First-principles data

We ran HSE06 on the CsCuF3(100) surface [#140] (film thickness 12.9 Å) (remark: doubtful: it includes the strain energy of another functional's geometry) and found that its surface energy σ is 0.22 J/m2.

When the CoCu3Al(110) surface [#107] (film thickness 3.8 Å) is calculated with LDA (remark: doubtful: it includes the strain energy of another functional's geometry), the surface energy σ is 1.84 J/m2.

We ran SOGGA on the (100) surface of Zr2Ni2Sn [P42/mnm] (7.0 Å film) (remark: doubtful: it includes the strain energy of another functional's geometry) and found that its surface energy σ is 2.16 J/m2.

We ran LDA on the HfPd3(0001) surface [#166] (film thickness 18.3 Å) (remark: doubtful: it includes the strain energy of another functional's geometry) and found that its surface energy σ is 1.90 J/m2.

We ran PBEsol on the Pd6Au5Al(001) surface [#71] (film thickness 18.7 Å) and found that its surface energy σ is 1.41 J/m2.

We ran r2SCAN on the (110) surface of Co4PdAl5 [P4/mmm] (7.9 Å film) and found that its surface energy σ is 2.28 J/m2.

We ran r2SCAN on the (110) surface of Sr3CaZn2 [P4/mmm] (8.2 Å film) and found that its surface energy σ is 0.53 J/m2.

When the BeCdSe2(110) surface [#26] (film thickness 13.5 Å) is calculated with r²SCAN-L (remark: doubtful: it includes the strain energy of another functional's geometry), the surface energy σ is 0.29 J/m2.

We ran r²SCAN+D3(BJ) on the (100) surface of Cd4HgO5 [C2/m] (19.3 Å film) and found that its surface energy σ is 1.79 J/m2.

We ran HSE06 on the (100) surface of Au2Zn2Al [Cmc21] (8.7 Å film) (remark: doubtful: it includes the strain energy of another functional's geometry) and found that its surface energy σ is 0.97 J/m2.

We ran r²SCAN+rVV10 on the (100) surface of CaPt2Ga2 [P4/nmm] (8.2 Å film) and found that its surface energy σ is 1.38 J/m2.

When the ScGeTe(100) surface [#129] (film thickness 5.7 Å) is calculated with HSE06 (remark: doubtful: it includes the strain energy of another functional's geometry), the surface energy σ is 1.05 J/m2.

When the Li4IrO5(100) surface [#87] (film thickness 9.9 Å) is calculated with PBEsol (remark: doubtful: the cell's symmetry or starting geometry may have kept it from a lower structure), the surface energy σ is 1.76 J/m2.

We ran PBEsol on the Ti3MoGa2(100) surface [#65] (film thickness 8.5 Å) and found that its surface energy σ is 2.29 J/m2.

We ran PET-OMat-S (machine-learned potential) on the LaPtAuAl5(010) surface [#44] (film thickness 10.9 Å) and found that its surface energy σ is 1.12 J/m2.

When the ordered Cd0.6Zn0.4S0.4Se0.6(11-20) surface [#160] (film thickness 8.2 Å) is calculated with r²SCAN+D3(BJ) (remark: doubtful: it includes the strain energy of another functional's geometry), the surface energy σ is 0.46 J/m2.